Simulation summary

AuInSb2 [P4/mmm]
functional: N12
remark: without LO-TO splitting
highest-frequency Γ mode without LO–TO splitting: 113 cm^-1

cubic Zr₂MoPt intermetallic [Fm3̄m, #225]
functional: GGA-PBEsol
remark: without LO-TO splitting
highest-frequency Γ mode without LO–TO splitting: 208 cm^-1

monoclinic Ag₂CdGeTe₂Se₂ [C2, #5], under biaxial strain of +1.5% in the (100) plane, other dimensions fixed
functional: GGA-PBEsol
remark: without LO-TO splitting
highest-frequency Γ mode without LO–TO splitting: 237 cm^-1

tetragonal HfZr₃Ag₂ intermetallic [P4mm, #99]
functional: HSE
remark: without LO-TO splitting
highest-frequency Γ mode without LO–TO splitting: 212 cm^-1